Simulation summary

Q: What does DFT-PBEsol give for HfGeO$_{4}$ (hafnium germanate) in Cmmm?
A: The CBM effective mass is 0.34 m_e.

Q: What does DFT-PBEsol give for K$_{2}$SnPbF$_{6}$ in Pm (remark: doubtful)?
A: The CBM effective mass is 0.88 m_e.

Q: What does DFT-HSE06 give for InAl$_{3}$P$_{2}$Sb$_{2}$ in Cm (remark: doubtful)?
A: The CBM effective mass is 0.31 m_e.

Q: What does DFT-PBEsol give for Zn$_{2}$GeSiN$_{4}$ in Pm?
A: The CBM effective mass is 0.20 m_e.

Q: What does DFT-r2SCAN give for Ba$_{3}$Ca$_{4}$O$_{7}$ in Immm?
A: The CBM effective mass is 0.72 m_e.

Q: What does DFT (LDA) give for InSb$_{2}$O$_{4}$Br in P4/mmm?
A: The CBM effective mass is 0.24 m_e.

Q: What does rev-vdW-DF2 give for ZnSiN2 in R3m?
A: The CBM effective mass is 0.22 m_e.

Q: What does DFT-PBEsol give for Cu$_{2}$ZrSe$_{3}$ in C2/m (remark: doubtful: two programs disagree under PBEsol)?
A: The CBM effective mass is 0.89 m_e.

Task: estimate the DFT-PBEsol result for K$_{2}$Mg$_{3}$GeP$_{4}$ in C222.
Answer: CBM effective mass 0.40 m_e

Q: What does PBEsol+U give for BaAuSeF in P4/nmm?
A: The CBM effective mass is 0.20 m_e.

Q: What does DFT-r2SCAN give for Mg$_{3}$MoP$_{4}$ in Pmn2$_{1}$?
A: The CBM effective mass is 1.02 m_e.

Task: estimate the optB88-vdW result for InGaAlBAs$_{3}$N in P1.
Answer: CBM effective mass 0.16 m_e